First-principles data

a Si dangling bond (backed by three O) near the interface of SiO2 on Si(001), 3.1 Å into the amorphous SiO2 from interface 1, total charge 0, reaction: Si• + H2 → Si-H + H by LC-ωPBE (remark: one path at one site in one model; the same calculation in HSE06 missed its lab check) -> formation energy of the initial state from the neutral dangling bond and gas-phase H₂ 0.01 eV, E_TS − E(DB⁰) − E(H₂, gas) 0.54 eV, asymptotic reaction energy (separated reactants to separated products) 0.21 eV
(Ga2Al)≡N• dangling bond near the Si₃N₄/polar Al₀.₂₅Ga₀.₇₅N interfaces, 0.8 Å into the Al0.25Ga0.75N from interface 2, the N face, (000-1), of Al0.25Ga0.75N against Si3N4, total charge 0, reaction: N• + H2 → N-H + H by r2SCAN (remark: one path at one site in one model; the released atom ends up bonded, not free; not checked against measurements) -> formation energy of the initial state from the neutral dangling bond and gas-phase H₂ 0.12 eV, E_FS − E(DB⁰) − E(H₂, gas) -0.43 eV, asymptotic reaction energy (separated reactants to separated products) -0.14 eV